DFT results

| Compound | Symmetry | System | Functional | Remark | Result |
|---|---|---|---|---|---|
| Ni3CuGe4(011) surface | No. 6 | - | r2SCAN | on the first side of (011), next to Ge and Ni | E_ads(dissociated H2, adjacent fragments, r2SCAN) -0.15 eV |
| Sr2Zr3O8 | C2/m | (100) surface | the study of adsorption in HSE06+D4 (starting from r2SCAN's structures) | - | ΔE_F* (HSE06+D4) 1.85 eV |